{"compound": "Ca2IrAl3", "space_group": "P63/mmc", "method": "DFT-r2SCAN", "elastic shear modulus [GPa]": 60.2, "elastic modulus (E) [GPa]": 146, "transverse contraction ratio": 0.21, "mass density [g/cm^3]": 5.01, "bulk modulus B [GPa]": 82.2, "elastic anisotropy (universal index)": 0.13}
{"compound": "TlZrPS5", "space_group": "P-1", "method": "r²SCAN+rVV10", "elastic shear modulus [GPa]": 9.8, "elastic modulus (E) [GPa]": 25.2, "transverse contraction ratio": 0.28, "mass density [g/cm^3]": 4.01, "bulk modulus B [GPa]": 17.2, "elastic anisotropy (universal index)": 1.9}
{"compound": "SrLa4Se5", "space_group": "C2/m", "method": "r²SCAN+rVV10", "elastic shear modulus [GPa]": 35.9, "elastic modulus (E) [GPa]": 91.7, "transverse contraction ratio": 0.28, "mass density [g/cm^3]": 6.06, "bulk modulus B [GPa]": 68.6, "elastic anisotropy (universal index)": 2.4}
{"compound": "GdCo4B", "space_group": "P6/mmm", "method": "DFT-r2SCAN", "elastic shear modulus [GPa]": 73.7, "elastic modulus (E) [GPa]": 192, "transverse contraction ratio": 0.30, "mass density [g/cm^3]": 8.99, "bulk modulus B [GPa]": 159, "elastic anisotropy (universal index)": 0.10}
{"compound": "Sc3FeGa3Sn2", "space_group": "P-62m", "method": "DFT-r2SCAN", "elastic shear modulus [GPa]": 49.3, "elastic modulus (E) [GPa]": 123, "transverse contraction ratio": 0.24, "mass density [g/cm^3]": 6.11, "bulk modulus B [GPa]": 80.0, "elastic anisotropy (universal index)": 0.34}
{"compound": "Heusler LiAg2In", "method": "DFT-r2SCAN", "elastic shear modulus [GPa]": 19.2, "elastic modulus (E) [GPa]": 52.8, "transverse contraction ratio": 0.37, "mass density [g/cm^3]": 7.90, "bulk modulus B [GPa]": 70.2, "elastic anisotropy (universal index)": 6.6}
{"compound": "ZrSnF6", "space_group": "P2/c", "method": "r²SCAN+rVV10", "elastic shear modulus [GPa]": 26.9, "elastic modulus (E) [GPa]": 68.5, "transverse contraction ratio": 0.27, "mass density [g/cm^3]": 5.01, "bulk modulus B [GPa]": 39.8, "elastic anisotropy (universal index)": 1.7, "experimental value": "ZrSnF6 (phase not stated): density 4.21 g/cm³ (298 K)"}
{"compound": "LaPt4Ge12", "space_group": "Im-3", "method": "DFT-r2SCAN", "elastic shear modulus [GPa]": 23.4, "elastic modulus (E) [GPa]": 65.9, "transverse contraction ratio": 0.41, "mass density [g/cm^3]": 9.16, "bulk modulus B [GPa]": 118, "elastic anisotropy (universal index)": 1.2}
{"compound": "MnPd4Al3", "space_group": "R-3m", "method": "DFT-r2SCAN", "elastic shear modulus [GPa]": 52.2, "elastic modulus (E) [GPa]": 141, "transverse contraction ratio": 0.35, "mass density [g/cm^3]": 8.10, "bulk modulus B [GPa]": 161, "elastic anisotropy (universal index)": 2.2}
{"compound": "Sc3Ag2Al", "space_group": "P4/mmm", "method": "DFT-r2SCAN", "elastic shear modulus [GPa]": 39.2, "elastic modulus (E) [GPa]": 102, "transverse contraction ratio": 0.30, "mass density [g/cm^3]": 5.29, "bulk modulus B [GPa]": 86.4, "elastic anisotropy (universal index)": 1.5}
{"compound": "Ba2ZnSi3", "space_group": "Fmmm", "method": "DFT-r2SCAN", "elastic shear modulus [GPa]": 43.9, "elastic modulus (E) [GPa]": 105, "transverse contraction ratio": 0.19, "mass density [g/cm^3]": 4.55, "bulk modulus B [GPa]": 56.3, "elastic anisotropy (universal index)": 0.08}
{"compound": "Sr2MgMoO6", "space_group": "Fm-3m", "method": "DFT-r2SCAN", "elastic shear modulus [GPa]": 91.1, "elastic modulus (E) [GPa]": 226, "transverse contraction ratio": 0.24, "mass density [g/cm^3]": 5.28, "bulk modulus B [GPa]": 144, "elastic anisotropy (universal index)": 0.01}
{"compound": "VMoSb4", "space_group": "Cm", "method": "DFT-r2SCAN", "elastic shear modulus [GPa]": 66.4, "elastic modulus (E) [GPa]": 161, "transverse contraction ratio": 0.21, "mass density [g/cm^3]": 8.18, "bulk modulus B [GPa]": 92.0, "elastic anisotropy (universal index)": 0.25}
{"compound": "HfTiIr2Cu2Ga2", "space_group": "P-4m2", "method": "DFT-r2SCAN", "elastic shear modulus [GPa]": 36.2, "elastic modulus (E) [GPa]": 102, "transverse contraction ratio": 0.41, "mass density [g/cm^3]": 12.5, "bulk modulus B [GPa]": 190, "elastic anisotropy (universal index)": 4.4}
{"compound": "La2AgSi", "space_group": "P21/m", "method": "DFT-r2SCAN", "elastic shear modulus [GPa]": 23.3, "elastic modulus (E) [GPa]": 61.5, "transverse contraction ratio": 0.32, "mass density [g/cm^3]": 6.17, "bulk modulus B [GPa]": 56.1, "elastic anisotropy (universal index)": 0.71}
{"compound": "monoclinic MnSb2S4", "method": "r²SCAN+rVV10", "elastic shear modulus [GPa]": 11.6, "elastic modulus (E) [GPa]": 30.8, "transverse contraction ratio": 0.32, "mass density [g/cm^3]": 4.31, "bulk modulus B [GPa]": 24.3, "elastic anisotropy (universal index)": 12, "experimental value": "MnSb2S4 (Pnma): density 4.512 g/cm³ (single crystal, 295 K, X-ray density, single-crystal X-ray diffraction)"}
{"compound": "Y2AuIn", "space_group": "Amm2", "method": "DFT-r2SCAN", "elastic shear modulus [GPa]": 34.2, "elastic modulus (E) [GPa]": 88.9, "transverse contraction ratio": 0.30, "mass density [g/cm^3]": 7.89, "bulk modulus B [GPa]": 73.0, "elastic anisotropy (universal index)": 1.5}
{"compound": "C8H7CoNO5", "space_group": "P-1", "method": "r²SCAN+rVV10", "elastic shear modulus [GPa]": 14.5, "elastic modulus (E) [GPa]": 37.8, "transverse contraction ratio": 0.30, "mass density [g/cm^3]": 2.11, "bulk modulus B [GPa]": 23.2, "elastic anisotropy (universal index)": 7.0}
{"compound": "Ti3Pt4Sb4", "space_group": "I-42m", "method": "DFT-r2SCAN", "elastic shear modulus [GPa]": 50.3, "elastic modulus (E) [GPa]": 134, "transverse contraction ratio": 0.33, "mass density [g/cm^3]": 9.98, "bulk modulus B [GPa]": 133, "elastic anisotropy (universal index)": 0.32}
{"compound": "Ca9Ge3N2", "space_group": "P-3m1", "method": "DFT-r2SCAN", "elastic shear modulus [GPa]": 30.8, "elastic modulus (E) [GPa]": 75.6, "transverse contraction ratio": 0.23, "mass density [g/cm^3]": 3.02, "bulk modulus B [GPa]": 46.2, "elastic anisotropy (universal index)": 0.55}
{"compound": "Sc6AgC3", "space_group": "P21/m", "method": "DFT-r2SCAN", "elastic shear modulus [GPa]": 41.4, "elastic modulus (E) [GPa]": 109, "transverse contraction ratio": 0.32, "mass density [g/cm^3]": 4.04, "bulk modulus B [GPa]": 98.2, "elastic anisotropy (universal index)": 1.1}
{"compound": "La2InGa2", "space_group": "Cmmm", "method": "DFT-r2SCAN", "elastic shear modulus [GPa]": 36.8, "elastic modulus (E) [GPa]": 90.2, "transverse contraction ratio": 0.23, "mass density [g/cm^3]": 6.66, "bulk modulus B [GPa]": 53.5, "elastic anisotropy (universal index)": 0.63}
{"compound": "Pd13Se2", "space_group": "P-1", "method": "DFT-r2SCAN", "elastic shear modulus [GPa]": 24.6, "elastic modulus (E) [GPa]": 69.6, "transverse contraction ratio": 0.42, "mass density [g/cm^3]": 11, "bulk modulus B [GPa]": 131, "elastic anisotropy (universal index)": 4.6}
{"compound": "Ca2CuSb2", "space_group": "Cmc21", "method": "r²SCAN+rVV10", "elastic shear modulus [GPa]": 18.6, "elastic modulus (E) [GPa]": 48.4, "transverse contraction ratio": 0.30, "mass density [g/cm^3]": 4.83, "bulk modulus B [GPa]": 32.0, "elastic anisotropy (universal index)": 3.3}
{"compound": "Ti4GaC2P", "space_group": "P-6m2", "method": "DFT-r2SCAN", "elastic shear modulus [GPa]": 117, "elastic modulus (E) [GPa]": 284, "transverse contraction ratio": 0.21, "mass density [g/cm^3]": 5.00, "bulk modulus B [GPa]": 165, "elastic anisotropy (universal index)": 0.06}
{"compound": "ordered ZrTe0.5S1.5", "space_group": "C2/m", "method": "r²SCAN+rVV10", "elastic shear modulus [GPa]": 19.9, "elastic modulus (E) [GPa]": 48.6, "transverse contraction ratio": 0.22, "mass density [g/cm^3]": 4.41, "bulk modulus B [GPa]": 20.8, "elastic anisotropy (universal index)": 5.7}
{"compound": "Lu6Mn23", "space_group": "Fm-3m", "method": "DFT-r2SCAN", "elastic shear modulus [GPa]": 66.4, "elastic modulus (E) [GPa]": 152, "transverse contraction ratio": 0.15, "mass density [g/cm^3]": 7.80, "bulk modulus B [GPa]": 71.8, "elastic anisotropy (universal index)": 0.01}
{"compound": "Co7(TeO3)4Br6", "space_group": "C2/c", "method": "r²SCAN+U", "elastic shear modulus [GPa]": 16.7, "elastic modulus (E) [GPa]": 42.9, "transverse contraction ratio": 0.29, "mass density [g/cm^3]": 4.87, "bulk modulus B [GPa]": 31.5, "elastic anisotropy (universal index)": 0.95}
{"compound": "KCoO2", "space_group": "I-42d", "method": "r²SCAN+U", "elastic shear modulus [GPa]": 28.2, "elastic modulus (E) [GPa]": 73.4, "transverse contraction ratio": 0.30, "mass density [g/cm^3]": 3.66, "bulk modulus B [GPa]": 57.6, "elastic anisotropy (universal index)": 1.2, "experimental value": "KCoO2 (tetragonal, P4/nmm): density 3.65 g/cm³ (powder, directly measured, not X-ray density)"}
{"compound": "ZrNiAu", "space_group": "I4mm", "method": "DFT-r2SCAN", "elastic shear modulus [GPa]": 56.3, "elastic modulus (E) [GPa]": 151, "transverse contraction ratio": 0.34, "mass density [g/cm^3]": 11.6, "bulk modulus B [GPa]": 162, "elastic anisotropy (universal index)": 0.76}
{"compound": "LaFe2PN", "space_group": "Cmcm", "method": "DFT-r2SCAN", "elastic shear modulus [GPa]": 79.0, "elastic modulus (E) [GPa]": 198, "transverse contraction ratio": 0.25, "mass density [g/cm^3]": 6.77, "bulk modulus B [GPa]": 130, "elastic anisotropy (universal index)": 0.33}
{"compound": "Ba2Mg2P3", "space_group": "C2/m", "method": "r²SCAN+rVV10", "elastic shear modulus [GPa]": 34.6, "elastic modulus (E) [GPa]": 84.7, "transverse contraction ratio": 0.22, "mass density [g/cm^3]": 3.74, "bulk modulus B [GPa]": 51.0, "elastic anisotropy (universal index)": 0.12}